When Ir2FeAl (space group P4/mmm) is calculated with r²SCAN, the states at Fermi level with spin-orbit coupling is 0.28 per eV per atom and the cohesive energy with spin-orbit coupling is 5.83 eV/atom.